First-principles data

At the DFT (PBEsol) level, S₅SeTeZn₇ (R3m) (+1% uniaxial strain along [0001]) (remark: doubtful: the gap is so narrow that the bands may be crossed or inverted) shows a calculated band gap of 0.09 eV.

According to PBEsol+D3(BJ), rhombohedral antimony tritelluride (+1.12% shear strain between [1-100] and [0001]) has a calculated band gap of 0.00 eV. In experiments on unstrained Sb2Te3 (tetradymite, R-3m), the band gap is 0.3 eV (298 K).

According to HSE06+D3, BF₁₅O₃Te₃ (P6₃/m) (-3% biaxial strain in the (0001) plane) has a calculated band gap of 6.53 eV.

According to PBEsol+D3, BrLaO₂Pb (I4mm) has a calculated band gap of 2.81 eV.

At the HSE12 level, P₄Te₃ (R3̄m) shows a calculated band gap of 0.00 eV.

At the HISS level, Nb₈Rh (Fmmm) shows a calculated band gap of 0.00 eV.

At the HISS level, AlCu₄Sc₅ (P4/mmm) (+3% uniaxial strain along [100]) shows a calculated band gap of 0.00 eV.

At the SOGGA level, TaMo2PtSe8 (P2/m) shows a calculated band gap of 0.00 eV.

At the r2SCAN meta-GGA level, CdMg₄S₆Sn (P2/m) (on the lattice of Mg4CdZnS6) shows a calculated band gap of 0.76 eV.

At the r2SCAN+rVV10 level, Se₆Ti₂W (P6̄m2) shows a calculated band gap of 0.00 eV.

At the DFT (PBEsol) level, CuNaSe (Cmme) shows a calculated band gap of 1.66 eV.

At the BEEF-vdW level, As₂Ga₃P (C2/m) (C2/m order with 56% unlike pairs) shows a calculated band gap of 0.00 eV.

At the DD-r2SCANH level, In3AlP3As (P3m1) (-0.75% biaxial strain in the (0001) plane) shows a calculated band gap of 1.51 eV.

According to DFT (PBEsol), Co4CuAl5 (P4/mmm) has a calculated band gap of 0.00 eV.

At the HSE12 level, MoW3Co8 (P-4m2) shows a calculated band gap of 0.00 eV.

At the HSE06 hybrid DFT level, AsGa₆N₃P₂ (Pmm2) (remark: doubtful) shows a calculated band gap of 0.41 eV.